Simulation summary

Compound & Space group & Case & Functional & Computed bandgap energy [eV] \\
\hline
CuLa$_{3}$Se$_{7}$Sn & P6$_{3}$ & (0001) in-plane biaxial strain of +1.2% & DFT (r2SCAN) & 1.67 \\